First-principles data

r2SCAN with spin–orbit coupling run on anti-Ruddlesden–Popper Ca4Bi2O (remark: The undoped crystal's own electrons and holes change the coefficient by 10 μV/K or more up to 10¹⁸ per cm³ at 900 K, and the second set's often at heavier doping and lower temperature too. Those values hang on the gap, and on giving electrons and holes the same relaxation time. r2SCAN usually makes a gap too narrow. HSE06 gives these bands a gap of 0.87 eV) finished: intrinsic carrier conc. (T = 300 K) = 1.5e+13 per cm³, intrinsic carrier conc. (T = 600 K) = 2.9e+16 per cm³, intrinsic carrier conc. (T = 900 K) = 5e+17 per cm³
r2SCAN+rVV10 and r2SCAN run on In7AlSb8 (F-43m) finished: frequency of the strongest IR mode = 181 cm⁻¹, IIR of the strongest band = 970 km/mol, ΣI_IR = 2218 km/mol, highest infrared-active longitudinal optical mode frequency = 291 cm⁻¹
DFT (r2SCAN) run on Al3O3N (R-3m) finished: shortest Al–N distance = 1.81 Å, shortest Al–O distance = 1.84 Å
DFT (r2SCAN) run on Sc4S3 (Cmmm) finished: superconducting pairing gap = 0.022 meV, superconducting London penetration depth = 79 nm, SC coherence length (ξ) = 2500 nm, γ (with electron-phonon mass enhancement) = 11 mJ/(K² mol of formula units), N(EF) for both spins = 0.50 per eV per atom, Drude plasma frequency = 2.9 eV
r2SCAN with spin–orbit coupling run on LiNbWO6 (P-421m), electrons as charge carriers finished: Seebeck coefficient α for a doping density of 1e+18/cm³ at room temperature = -725 μV/K, Seebeck coefficient α for a doping density of 1e+19/cm³ at room temperature = -528 μV/K, Seebeck coefficient α for a doping density of 1e+20/cm³ at room temperature = -334 μV/K, Seebeck coefficient α for a doping density of 1e+21/cm³ at room temperature = -162 μV/K
DFT (r2SCAN) run on CuAl2O4 (I41/amd), T/K = 300 finished: phonon frequency below which 50% of the heat is carried = 114 cm⁻¹, phonon frequency below which 90% of the heat is carried = 399 cm⁻¹
r2SCAN with spin–orbit coupling run on BaPd(SeO3)2 (C2/c), positive charge carriers (holes) finished: Seebeck coefficient α for a doping density of 1e+18/cm³ at room temperature = 586 μV/K, Seebeck coefficient α for a doping density of 1e+19/cm³ at room temperature = 389 μV/K, Seebeck coefficient α for a doping density of 1e+20/cm³ at room temperature = 200 μV/K, Seebeck coefficient α for a doping density of 1e+21/cm³ at room temperature = 67 μV/K
r2SCAN+U run on Sr4CoSbO8 (Cmmm), T/K = 300 finished: 50% thermal conductivity accumulation frequency at 100 nm grain size = 122 cm⁻¹, 90% thermal conductivity accumulation frequency at 100 nm grain size = 362 cm⁻¹
r2SCAN with spin–orbit coupling run on Cd3Te2S (P3m1), electrons as charge carriers (remark: The undoped crystal's own electrons and holes change the coefficient by 10 μV/K or more up to 10¹⁸ per cm³ at 600 K and up to 10¹⁹ at 900 K, and the second set's often at heavier doping and lower temperature too. Those values hang on the gap, and on giving electrons and holes the same relaxation time. r2SCAN usually makes a gap too narrow. HSE06 gives these bands a gap of 0.70 eV) finished: Seebeck coefficient α for a doping density of 1e+18/cm³ at room temperature = -215 μV/K, Seebeck coefficient α for a doping density of 1e+19/cm³ at room temperature = -77 μV/K, Seebeck coefficient α for a doping density of 1e+20/cm³ at room temperature = -26 μV/K
r2SCAN+U and HSE06 run on Y4MgV3O12 (P-1) finished: optical permittivity ε_opt = 4.55, phonon contribution to the static permittivity = 15.9, refraction index = 2.13, optical anisotropy Δn = 0.065, electronic zero-frequency reflectivity R(0) = 0.131, electronic polarisability = 28.9 Å³ per formula unit
r2SCAN and r2SCAN+rVV10 run on SrCaSeS (R3m) (remark: signs depend on the cell's orientation) finished: clamped-ion electro-optic coefficient r33 = -0.02 pm/V, clamped-ion electro-optic coefficient r22 = 0.02 pm/V, clamped-ion electro-optic coefficient r13 = -0.02 pm/V, clamped-ion electro-optic coefficient r51 = -0.02 pm/V
DFT-PBEsol run on Rh2CoSn (I4/mmm) finished: Drude plasma energy ħω_p in the majority-spin channel = 4.4 eV, majority-spin density of states at the Fermi level = 0.22 per eV per atom, majority-spin electron–phonon coupling constant λ = 0.19, spin-resolved λtr for the majority channel = 0.20, ωp for minority-spin electrons = 2.4 eV, minority-spin density of states at the Fermi level = 0.79 per eV per atom
DFT (r2SCAN) run on Al2GeO4 (Ama2) finished: optical permittivity ε_opt = 3.11, phonon contribution to the static permittivity = 4.35, refraction index = 1.76, optical anisotropy Δn = 0.114, electronic zero-frequency reflectivity R(0) = 0.076, electronic polarisability = 9.50 Å³ per formula unit
r2SCAN with spin–orbit coupling run on Ag2CdZn3Ga2S8 (P1), positive charge carriers (holes) finished: Seebeck coefficient α for a doping density of 1e+18/cm³ at 900 K = 749 μV/K, Seebeck coefficient α for a doping density of 1e+19/cm³ at 900 K = 551 μV/K, Seebeck coefficient α for a doping density of 1e+20/cm³ at 900 K = 354 μV/K, Seebeck coefficient α for a doping density of 1e+21/cm³ at 900 K = 169 μV/K
DFT (r2SCAN) run on L12 Mn3Rh (Pm-3m) finished: mean onsite force constant of the manganese atoms = 125 N/m, mean onsite force constant of the rhodium atoms = 142 N/m
HSE06 with spin–orbit coupling run on HgCdS2 (Pmn21), electrons as charge carriers finished: Seebeck coefficient α for a doping density of 1e+18/cm³ at 900 K = -377 μV/K, Seebeck coefficient α for a doping density of 1e+19/cm³ at 900 K = -192 μV/K, Seebeck coefficient α for a doping density of 1e+20/cm³ at 900 K = -67 μV/K